Calculated properties

a free-standing (001) film of 6 cation layers cut from polar orthorhombic (Pca21) Hf0.5Zr0.5O2, polar axis c, Hf and Zr in alternate planes, 1×2 cell, with 2 × (OH⁻ added on the positive face and H⁺ added on the negative face), doped with 2 Sm for Hf and 1 O vacancy per 53 Å² cell, dopants in the outermost cation layer at the polarization's positive face by PBEsol on r2SCAN+rVV10 geometries (remark: not checked against measurements; includes a lasting rearrangement of the host) -> samarium dissolution energy (bixbyite Sm2O3 in, monoclinic HfO2 out) -0.458 eV per Sm
bond scission of adsorbed C2H5 that gives C2H4* and H* on rhodium (100) by optB88-vdW//rev-vdW-DF2 (remark: the same calculation in rev-vdW-DF2 missed its lab check) -> forward activation barrier from the adsorbed reactant 0.28 eV
amorphous In2O3, In atom (bonded to 6 O; 2.42 Å from the defect) at an O vacancy holding two H (charge +2; as one H on metal and a hydroxyl; the missing O was bonded to 4 In; nearest metals In at 2.0 Å, In at 2.3 Å, In at 2.4 Å, In at 2.9 Å and In at 4.0 Å) by r2SCAN (remark: such values missed their lab check, which had only other elements; a learned potential made the glass) -> ¹¹⁵In NQCC (C_Q) 244 MHz, electric field gradient asymmetry parameter 0.66
Au (Fm-3m), F interstitial, 1 bar F2 atmosphere, in the absence of compound formation by r2SCAN+rVV10 on rescaled r2SCAN geometries (remark: not checked against measurements; beyond the dilute limit, so only a formal value) -> base-10 logarithm of the solid solubility of fluorine at 100 °C in atoms per matrix atom -1.9
Pd2Si (P-62m), Ru-for-Pd substitution, energetically preferred site among the inequivalent ones by PBEsol on r2SCAN geometries (remark: not checked against measurements) -> defect formation energy of dissolved Ru, chemical potentials fixed by bulk Ru and bulk Pd 0.96 eV
Ta(CH3)2Cl2* → Ta(CH3)Cl2* + CH3* on the N-terminated ε-TaN(10-11) surface by harmonic transition-state theory on rev-vdW-DF2 (remark: this method missed its lab check on barriers; an earlier saddle may be higher) -> log10 of the forward rate coefficient in s⁻¹ at 200 °C 10.8, log10 of the forward rate coefficient in s⁻¹ at 300 °C 11.4, log10 of the forward rate coefficient in s⁻¹ at 400 °C 11.8, log10 of the reverse reaction rate per site in s⁻¹ at unit coverages and 300 °C 4.2
amorphous In-Ga-Zn-O (In:Ga:Zn = 4:1:1), Ga atom (neighbours O at 1.80, 1.85 and 1.89 Å; H at 1.64 Å; nearest metal In at 3.36 Å; 1.64 Å from the defect) at interstitial H (charge -1; as H on metal; nearest metals Ga at 1.6 Å, In at 2.0 Å, In at 3.1 Å, In at 3.3 Å and In at 3.4 Å) by r2SCAN ΔSCF (remark: not checked against measurements; a learned potential made the glass; usually not the lowest form at this charge; includes a lasting rearrangement of the glass; without the cell's charged background, about 0.2 eV higher per unit of positive charge) -> Ga 2p core-level binding energy shift relative to the Ga average in the defect-free film 0.07 eV
Cu (Fm-3m), (111) cleavage with Ru replacing Cu atoms at the fracture plane, Γ_Ru = 6.03 nm⁻² (1 per 3 primitive 2D cells), cell charge q = 0, cleaved between atomic planes spaced by 2.06 Å by r2SCAN -> cleavage stress σ at an opening of 0.25 Å (unrelaxed) 20.6 GPa, cleavage stress σ at an opening of 0.45 Å (unrelaxed) 24.3 GPa, cleavage stress σ at an opening of 0.65 Å (unrelaxed) 22.9 GPa, cleavage stress σ at an opening of 0.9 Å (unrelaxed) 18.7 GPa, cleavage stress σ at an opening of 1.4 Å (unrelaxed) 10.8 GPa, cleavage stress σ at an opening of 2.2 Å (unrelaxed) 3.84 GPa